Crystal; Space group; Theory; Result
Ba5Nb4O15; P-3m1; r2SCAN + spin-orbit coupling; "VB spin splitting 0.00 meV; linear-in-k valence-band spin-splitting parameter 0.00 eV Å; magnitude of the conduction-band spin splitting 0.00 meV; k-linear conduction-band spin-splitting coefficient 0.00 eV Å"
BaBiBO₄; P2₁/m, No. 11; r2SCAN + spin-orbit coupling; "VB spin splitting 0.00 meV; linear-in-k valence-band spin-splitting parameter 0.00 eV Å; magnitude of the conduction-band spin splitting 0.00 meV; k-linear conduction-band spin-splitting coefficient 0.00 eV Å"
Ge₂Br₃Cl; C2/m, No. 12; r2SCAN + spin-orbit coupling; "VB spin splitting 0.00 meV; linear-in-k valence-band spin-splitting parameter 0.00 eV Å; magnitude of the conduction-band spin splitting 0.00 meV; k-linear conduction-band spin-splitting coefficient 0.00 eV Å"
NaCd₂F₅; Cmcm, No. 63; r2SCAN + spin-orbit coupling; "VB spin splitting 0.00 meV; linear-in-k valence-band spin-splitting parameter 0.00 eV Å; magnitude of the conduction-band spin splitting 0.00 meV; k-linear conduction-band spin-splitting coefficient 0.00 eV Å"
TaC₂H₆SeCl₅; Cmc2₁, No. 36; r2SCAN + spin-orbit coupling; "VB spin splitting 9 meV; linear-in-k valence-band spin-splitting parameter 0.11 eV Å; magnitude of the conduction-band spin splitting 13 meV; k-linear conduction-band spin-splitting coefficient 0.05 eV Å"
K₂TlBiF₆; R3, No. 146; r2SCAN + spin-orbit coupling; "VB spin splitting 7 meV; linear-in-k valence-band spin-splitting parameter 0.15 eV Å; magnitude of the conduction-band spin splitting 57 meV; k-linear conduction-band spin-splitting coefficient 0.39 eV Å"
Rb2Li3I5; C2/m; r2SCAN + spin-orbit coupling; "VB spin splitting 0.00 meV; linear-in-k valence-band spin-splitting parameter 0.00 eV Å; magnitude of the conduction-band spin splitting 0.00 meV; k-linear conduction-band spin-splitting coefficient 0.00 eV Å"
C6H7K2NO9S; P-1; r2SCAN + spin-orbit coupling; "VB spin splitting 0.00 meV; linear-in-k valence-band spin-splitting parameter 0.00 eV Å; magnitude of the conduction-band spin splitting 0.00 meV; k-linear conduction-band spin-splitting coefficient 0.00 eV Å"
Ba₃Hf₂S₇; Cmmm, No. 65; r2SCAN + spin-orbit coupling; "VB spin splitting 0.00 meV; linear-in-k valence-band spin-splitting parameter 0.00 eV Å; magnitude of the conduction-band spin splitting 0.00 meV; k-linear conduction-band spin-splitting coefficient 0.00 eV Å"
Na₂B₂Se₇; C2/c, No. 15; r2SCAN + spin-orbit coupling; "VB spin splitting 0.00 meV; linear-in-k valence-band spin-splitting parameter 0.00 eV Å; magnitude of the conduction-band spin splitting 0.00 meV; k-linear conduction-band spin-splitting coefficient 0.00 eV Å"
C₁₆H₂₀N₁₀O₄S₂Zn; P1̄, No. 2; r2SCAN + spin-orbit coupling; "VB spin splitting 0.00 meV; linear-in-k valence-band spin-splitting parameter 0.00 eV Å; magnitude of the conduction-band spin splitting 0.00 meV; k-linear conduction-band spin-splitting coefficient 0.00 eV Å"
AgZnF5; C2/c; r2SCAN + spin-orbit coupling; "VB spin splitting 0.00 meV; linear-in-k valence-band spin-splitting parameter 0.00 eV Å; magnitude of the conduction-band spin splitting 0.00 meV; k-linear conduction-band spin-splitting coefficient 0.00 eV Å"
Hf₇SiO₁₆; P1, No. 1; r2SCAN + spin-orbit coupling; "VB spin splitting 3 meV; magnitude of the conduction-band spin splitting 7 meV; k-linear conduction-band spin-splitting coefficient 0.08 eV Å"
C₁₃H₁₅IO₄; P1, No. 1; r2SCAN + spin-orbit coupling; "VB spin splitting 9 meV; linear-in-k valence-band spin-splitting parameter 0.06 eV Å; magnitude of the conduction-band spin splitting 0.00 meV; k-linear conduction-band spin-splitting coefficient 0.08 eV Å"
K₃La₂BiS₆; C2/m, No. 12; r2SCAN + spin-orbit coupling; "VB spin splitting 0.00 meV; linear-in-k valence-band spin-splitting parameter 0.00 eV Å; magnitude of the conduction-band spin splitting 0.00 meV; k-linear conduction-band spin-splitting coefficient 0.00 eV Å"
CaZnSiO₄; Cmcm, No. 63; r2SCAN + spin-orbit coupling; "VB spin splitting 0.00 meV; linear-in-k valence-band spin-splitting parameter 0.00 eV Å; magnitude of the conduction-band spin splitting 0.00 meV; k-linear conduction-band spin-splitting coefficient 0.00 eV Å"